First-principles data

Zn6RhY2 (P-3m1, no. 164) by DFT (r2SCAN) => Y 4d partial density of states at the Fermi level per eV per Y atom 1.17, Rh 4d partial density of states at the Fermi level per eV per Rh atom 0.58, Zn 3d partial density of states at the Fermi level per eV per Zn atom 0.012